Simulation summary

Formula; Symmetry; Case; Method; Remark; Net spin moment of the cell [μB]; Largest spin moment on one atom [μB]
LiCl; Immm; Cd substituting for Li, under +1.5% of biaxial strain in the (110) plane, 1 in 27; r²SCAN+rVV10; -; 1; 0.333
GeSi3; P3m1; magnesium substituting for silicon (site 5 of 9), sublattice concentration 1/27; r²SCAN; doubtful: the moment doesn't fit the electron count, so bands are partly filled on this k-mesh; 0.875; 0.059
NaBiSeTe; R3m; neutral bismuth on the tellurium site, supercell of 28 atoms; PBE; -; 0.998; 0.196
CrTiN2; R-3m; tantalum substituting for titanium, sublattice concentration 1/7; HSEsol; doubtful; 13.19; 2.653
MgZn2S3; R3m; indium substituting for zinc (site 3 of 4), sublattice concentration 1/16; PBEsol; doubtful: the moment doesn't fit the electron count, so bands are partly filled on this k-mesh; 0.708; 0.213
Mg2HfSiO6; R3; gallium substituting for hafnium, sublattice concentration 1/4; r²SCAN+D3(BJ); -; 1; 0.095
Li2Se; Immm; zinc substituting for lithium, 6.25% Zn doping, +0.5% biaxial strain in the (110) plane; r²SCAN+D3(BJ); doubtful; 0.188; 0.044
Ga3Al3PSb5; P3m1; neutral aluminum vacancy (site 1 of 3), supercell of 36 atoms; r²SCAN; doubtful: the moment doesn't fit the electron count, so bands are partly filled on this k-mesh; 1.252; 0.113
YSc4N5; C2/m; neutral scandium vacancy (site 2 of 2), supercell of 30 atoms; BLYP; doubtful: the moment doesn't fit the electron count, so bands are partly filled on this k-mesh; 1.518; 0.320
antifluorite Na2Te; -; neutral sodium vacancy, supercell of 24 atoms; r²SCAN; -; 1; 0.117
HfSnSi2O8; Cmm2; N substituting for O (site 4 of 4), 1 in 16; PBE; -; 1; 0.550
hexagonal La2O3; P-3m1; phosphorus substituting for oxygen (4-fold site), with 16.7% phosphorus; PBEsol; doubtful: the moment doesn't fit the electron count, so bands are partly filled on this k-mesh; 0.740; 0.462
LiCuIn2Se4; I-4; Ti substituting for In (site 1 of 2), 25% Ti; PBE; -; 0.959; 0.664
RuAsP; Pmn21; Re substituting for Ru, 1 in 8; PBE; doubtful: the moment doesn't fit the electron count, so bands are partly filled on this k-mesh; 0.637; 0.346
WSeTe; P-6m2; neutral native selenium interstitial, supercell of 24 atoms; rev-vdW-DF2; doubtful; 0.434; 0.118
Ni2SiO4 spinel; -; bismuth substituting for nickel, sublattice concentration 1/8; vdW-DF-C09; -; 13; 1.555
MgCdTe2; P3m1; Sb substituting for Te (next to 3 Cd and 1 Mg), 1 in 18; LDA; doubtful; 0.441; 0.072
SnGe3Si2N8; Pm; neutral N vacancy (site 8 of 8), 28-atom cell; PBEsol; doubtful; 0.281; 0.014
Mg3Zn5O8; P3m1; silver substituting for zinc (site 5 of 5), sublattice concentration 1/15; PBEsol; doubtful; 0.358; 0.104
Cu2FeSnS4; Fmm2; gallium substituting for tin, sublattice concentration 1/4; r²SCAN; doubtful; 0.177; 3.212
La3CuGeSe7; P63; neutral germanium on the selenium site (site 2 of 3), supercell of 24 atoms; PBE; doubtful: the moment doesn't fit the electron count, so bands are partly filled on this k-mesh; 1.331; 0.301
RuAl2; I4/mmm; Au substituting for Ru, 1 in 9; WC; doubtful: the moment doesn't fit the electron count, so bands are partly filled on this k-mesh; 0.567; 0.093
GaAlP2; R3m; neutral gallium vacancy, supercell of 28 atoms; PBE; doubtful: the moment doesn't fit the electron count, so bands are partly filled on this k-mesh; 1.222; 0.167
rhombohedral BiAlO3; R3c; zinc substituting for aluminum, sublattice concentration 1/8; PBE; -; 0.975; 0.091